Simulation summary

According to rev-vdW-DF2, the reaction HfBr4* → HfBr3* + Br* on Hf/N-terminated HfN(100) (remark: this method puts whole depositions too far uphill) has a reaction energy for separately adsorbed reactants and products of 0.69 eV. At the r²SCAN+rVV10 level, H-covered GaN(10-10) at a coverage of 2.0 H atoms/nm², starting from the clean surface (0.99 nm² cell) shows a ΔV_vac relative to the unmodified surface, referenced to the bulk-like potential in the slab interior of -0.04 eV. According to HSE06, a substitutional Ag impurity at the Ti site in antiferrodistortive strontium titanium trioxide (charge -2, spin 1/2, about Ci symmetry, nucleus: Sr with 12 O at 2.54 to 3.13 Å, 3.41 Å from the atom with the most spin, mean of 4 alike) (remark: some of the distortion may be the host's own; the isotropic part lacks core polarization) has a smallest-magnitude principal value of the ⁸⁷Sr hyperfine tensor of 0.47 MHz, an intermediate-magnitude principal value of the ⁸⁷Sr hyperfine tensor of 0.54 MHz and a principal HFCC A(⁸⁷Sr), greatest in magnitude of 0.55 MHz. At the HSE06 on r²SCAN geometries level, wurtzite CdS (P6₃mc) containing 1.2×10²¹ cm⁻³ of Br on the S site (6.25% substitution) (periodic array of neutral dopants, at the undoped r2SCAN+rVV10 lattice, no spin-orbit coupling) (remark: not checked against measurements) shows a number of free electrons per dopant atom of 1 and a theoretical undoped host band gap of 2.215 eV. At the r²SCAN level, an extra Ni atom in amorphous Nb2O5 (mean over cells' lowest sites) (remark: not checked against measurements; a learned potential made the glass; charge or spin leaves the guest in some cells; an electronic state is unsure) shows an ε(+/0) − E_v of 2.83 eV. According to HSE06, an O vacancy with added NH near the interface of nitrided SiO2 on the polar faces of 4H-SiC (0.9 Å into the amorphous SiO2 from interface 1, the Si face, (0001), of 4H-SiC against nitrided SiO2) (remark: one site in one model; the passivant doesn't stay bonded at the defect; includes a wider rearrangement of the stack; not checked against measurements) has a passivation reaction energy (negative if exothermic) exchanging atoms with N2 molecules and H2 molecules (Fermi level at mid-gap of 4H-SiC) of -2.99 eV and a passivation reaction energy (negative if exothermic) from NH3, releasing H2 (Fermi level at mid-gap of 4H-SiC) of -1.88 eV. At the RPBE//rev-vdW-DF2 level, the reaction IrCl(CO)3* → IrCl(CO)2* + CO* on Ir(111) precovered with 11.6 Al per nm² (1.03 nm² cell) (remark: the search may have missed a lower arrangement of the layer; the path may rise further; only an estimate, as no saddle converged; further bonds break past the saddle) shows an apparent activation barrier, referenced to the gas-phase reactant of 0.65 eV. At the binary-encounter-Bethe (BEB) theory on G0W0 levels//ωB97X-D3(BJ) level, gaseous SnH2Cl (name: chlorodihydridotin) (remark: not checked against measurements) shows an electron-impact ionization rate constant (Maxwellian EEDF, T_e = 2 eV) of 3.4e-16 m³/s, an electron-impact ionization rate constant (Maxwellian EEDF, T_e = 3 eV) of 2.6e-15 m³/s, an electron-impact ionization rate constant (Maxwellian EEDF, T_e = 5 eV) of 1.5e-14 m³/s and an electron-impact ionization rate constant (Maxwellian EEDF, T_e = 10 eV) of 7.3e-14 m³/s. At the r²SCAN level, a Zn atom (neighbours O at 1.99, 1.99 and 2.02 Å; H at 1.66 Å; nearest metal Zn at 2.66 Å; 1.66 Å from the defect) at an O vacancy holding one H (charge -1; as H on metal; the missing O was bonded to 2 Ga and 1 Zn; nearest metals Ga at 1.5 Å, Ga at 1.7 Å, Zn at 2.1 Å, Zn at 3.2 Å and Zn at 3.4 Å) in In-Ga-Zn oxide (amorphous, 1:1:2 metal atomic ratio) (remark: not checked against measurements; a learned potential made the glass; metals trap two of the electrons, and in HSE06 such forms are almost never as stable as charge +1; without the cell's charged background, about 0.2 eV higher per unit of positive charge; with the core hole its sign may differ) shows an initial-state ΔBE(Zn 1s) vs. the Zn mean in the defect-free film of 0.46 eV and a Zn 1s binding energy shift in the initial-state approximation, relative to the same atom without the defect of 0.41 eV. According to rev-vdW-DF2 on r²SCAN+rVV10 geometries, the reaction Si-O + CH3OH → Si-OCH3 + H-O of one molecule with one Si-O bond in porous organosilicate glass (SiCOH) with two methyl groups to three Si (modelled as Si27C18O45H54) (at one 1.62 Å bond picked as typical, with the attacked Si bonded to 3 O and 1 C, and the leaving O to 2 Si at an angle of 139° to the bond) (remark: not checked against measurements; the glass is a bond-switching model) has a ΔE(free molecule + empty glass → pre-reaction complex) of -0.39 eV. According to HSE06 on r²SCAN geometries, lanthanum interstitial in amorphous MgSiO3 (charge 0, mean over cells' lowest sites) (remark: not checked against measurements; a learned potential made the glass; charge or spin leaves the guest in some cells; an electronic state is unsure; the glass settled further in some cells) has an E_sol (ref. free La atom) of -3.64 eV. At the PBE0-D3(BJ) on r²SCAN+rVV10 geometries level, the reaction Si-CH3 + HBr → Si-Br + CH4 of one molecule with one Si-CH3 bond in organosilicate glass (SiCOH) with CH3/Si = 1/3 (Si30C10O55H30 model) (at one 1.84 Å bond picked for a low product, with the attacked Si bonded to 3 O and 1 C, and the leaving C to 3 H and 1 Si at angles of 111°, 111° and 111° to the bond) (remark: not checked against measurements; the glass is a bond-switching model) shows a ΔE(free molecule + empty glass → pre-reaction complex) of -0.48 eV.